With DFT (PBEsol), we obtain for an Mo adatom at a close-packed step on Mo(110) with W at alternate step-edge sites (remark: the same calculation in r2SCAN+rVV10 missed its lab check on barriers; the added element's arrangement is assumed) a hopping barrier on the upper terrace of 0.685 eV, a hopping barrier along the step's foot of 0.734 eV, a barrier for descending the step by a hop, from its upper edge of 1.698 eV, a Ehrlich-Schwoebel barrier by a hop (descent saddle less terrace saddle) of 1.309 eV, a barrier for descending the step by exchange, from its upper edge of 0.728 eV and a Ehrlich-Schwoebel barrier by exchange (descent saddle less terrace saddle) of 0.338 eV.
Calculations on a single Cu adatom at a B step (with a triangular microfacet), with W in every second site of its edge, of Cu(111) with r2SCAN+rVV10 (remark: this method missed its lab check on barriers; the added element's arrangement is assumed) yield a hopping barrier on the upper terrace of 0.049 eV, a barrier for descending the step by a hop, from its upper edge of 0.284 eV, a Ehrlich-Schwoebel barrier by a hop (descent saddle less terrace saddle) of -0.012 eV, a barrier for descending the step by exchange, from its upper edge of 0.001 eV and a Ehrlich-Schwoebel barrier by exchange (descent saddle less terrace saddle) of -0.296 eV.